Computed values

Compound & Symmetry & Theory & States at the Fermi level [per eV per atom] \\
\hline
MnPdSb$_{6}$ (manganese palladium antimonide) & C2/m & r2SCAN+rVV10 & 0.43 \\